DFT results

crystal; symmetry; functional; remark; energy of mixing ΔE_mix (reference states: WO3 and MoO3, both in space group Pbcm) [meV/atom]
ordered Mo0.75W0.25O3; Pm; r2SCAN; doubtful: the cell and its end members may not have kept one structure; 2.506